First-principles data

Rb₄SSe in #166 by LAK (remark: doubtful) => harmonic mean of the directional hole effective masses 3.009 m_e
MnCu2In in Fm-3m, Ti substituting for Mn, 1 in 8 by DFT-r2SCAN => N(E) within ~0.4 eV of E_F 0.376 states/eV per atom, spin polarisation in the vicinity of the Fermi level -3.22 %, maximum local spin moment 4.106 Bohr magnetons